compound & space group & system & functional & remark & result \\
\hline
F on O's site in amorphous In-Zn oxide (In:Zn = 1:5) & - & charge +1, as a fluoride ion, with F bonded to Zn at 2.09 Å, Zn at 2.13 Å, In at 2.26 Å & r2SCAN meta-GGA & a learned potential made the glass & harmonic wavenumber of the highest localised defect vibration (host immobilised) 287 1/cm; Bader charge q_Bader of that F -0.80 e \\
reaction SiHCH3* → CH3* + SiH* on Si/Ti-terminated C54-TiSi2(131) (axes a < b < c) & - & - & harmonic transition-state theory on rev-vdW-DF2 & this method missed its lab check on barriers & log10 of the rate constant of the forward reaction in s⁻¹ at 200 °C 5.2; log10 of the rate constant of the forward reaction in s⁻¹ at 300 °C 6.5; log10 of the rate constant of the forward reaction in s⁻¹ at 400 °C 7.4; base-10 logarithm of the per-site reverse rate constant in s⁻¹ at 300 °C and unit coverages 8.6 \\
clean Ta(110) & - & ordered monolayer of the phosphonic acid C6H7O3P (R-PO(OH)2 → RPO3H* + ½ H2, R = phenyl), areal density 5.21 nm⁻², 2-molecule supercell & optB88-vdW on rev-vdW-DF2 geometries & not checked against measurements; a proton has passed between the heads, so the equation gives their average form & per-molecule reaction energy ΔEr (from the uncoated surface and gaseous reactant, ΔEr < 0 favorable) -3.26 eV \\
RuAl(110) with a terrace F coverage of 9.0 nm⁻² & - & etch step *AlF2 + *F → AlF3(g) (the Al is an adatom, and takes F from the terrace), 1.00 nm² supercell & RPBE//r2SCAN+rVV10 & not checked against measurements; its electronic state is in doubt; other bonds change too; r2SCAN+rVV10's magnetism here may be an artefact & reaction energy with the separated products as the final state -0.20 eV; surface reaction energy before product desorption -0.98 eV; energy change on desorption of the gaseous product 0.78 eV \\
dried amorphous SiO2, with strained, exposed Si and 1.4 free OH per nm² & - & reaction O-H* + Ge2H6 → O-GeH3* + GeH4, 1.45 nm² cell, gas at 10 Pa & transition-state theory on HSE06-D3(BJ)//r2SCAN+rVV10 & r2SCAN+rVV10 missed its lab check on sticking probabilities; one patch of a glass that a learned potential made; the slab has a lower form; with estimated vibrations & log10 of the rate constant from the adsorbed state in s⁻¹ at 250 °C -10.4 \\
gaseous Ta(NH2)5⁻ & - & doublet, anion of: pentaamidotantalum & ωB97X-D3(BJ) & - & shortest centre–ligand Ta–N bond distance 2.051 Å; longest Ta–N distance from the central atom to a ligand 2.096 Å; smallest ∠(N–Ta–N) 88 °; maximum bond angle θ(N-Ta-N) 171 ° \\
In-Zn-O in the amorphous phase (In:Zn at. ratio 1:3) & - & Zn atom (bonded to 4 O; 3.39 Å from the defect) at an O vacancy (charge +2; the missing O was bonded to 2 In and 1 Zn; nearest metals In at 2.3 Å, Zn at 2.3 Å, In at 2.7 Å, Zn at 2.8 Å and Zn at 2.9 Å) & LAK on r2SCAN geometries & such values missed their lab check; a learned potential made the glass & QCC C_Q for Zn-67 46.8 MHz \\
a 2-atom Mo cluster on Si0.5Ge0.5(100)-(2×1), with one H on each dimer atom & - & lowest form found, including any reaction with the surface & r2SCAN+rVV10 & it reacts with the surface, and a lower structure may well be missing & d_min(Mo-Mo) in the cluster 2.21 Å; shortest adsorbate–H(surface) distance 1.70 Å; sum of the Bader charges of the cluster atoms 1.47 e; total Hirshfeld spin moment of the cluster 0.0 μ_B; adhesion energy relative to the free cluster frozen in its supported geometry (positive = bound) 4.59 eV \\
tantalum(IV) carbide & Fm-3m, #225 & Ni solute, chemical potentials bounded by the elemental phases or spontaneous vacancy formation, competing compounds not considered & PBEsol on r2SCAN geometries & the same calculation in r2SCAN missed its lab check & equilibrium activation energy Q for diffusion via C vacancies in the Ta-rich limit, measured from its lowest-energy site 2.70 eV; equilibrium activation energy Q for diffusion via C vacancies in the C-rich limit, measured from its lowest-energy site 3.13 eV \\
a layer of atomic H on the Ru(0001) surface & - & 10.5 H atoms/nm² & r2SCAN+rVV10 on rescaled rev-vdW-DF2 geometries & the same calculation in rev-vdW-DF2 missed its lab check on pure metals; metastable, as a structure with another adatom moved lies lower & mean adsorption energy per H atom (H taken from gaseous ½ H2, negative if exothermic) -0.63 eV \\
a free-standing (100) film of 4 cation layers cut from rutile (P42/mnm) SnO2 & - & bare & HSE06 on r2SCAN+rVV10 geometries & this method missed its lab check; the k-mesh can miss a band edge & IP (bulk VBM, average of both sides) 9.23 eV \\
hafnon (hafnium(IV) silicate) & - & H–B defect pair (Hᵢ–B_Si), charge-state-specific ground-state geometry & DD-r2SCAN & not checked against measurements & charge-state transition level (0/+) referenced to the VBM 1.38 eV; d(ET − EV)/dp, +1/0 level 5 meV/GPa; pressure coefficient of the (+1/0) transition level relative to the conduction band, as depth below the CBM 19 meV/GPa \\